Simulation summary

Q: What does r2SCAN ΔSCF on r2SCAN+rVV10 geometries give for a surface Hf atom (bonded to 3 O and 4 F; 2.2 Å below the surface's top heavy atom; one of 3 alike) of F-terminated m-HfO2(-111) (18.3 F nm⁻²) (remark: its lab check passed, but had no case like this; the surface is metastable, as it has a lower form; its calibration, in a metal, may not carry over; less sure for a transition metal in a compound)?
A: The Hf 4f7/2 CEBE (vs. vacuum, calibrated to one measured line) is 24.73 eV.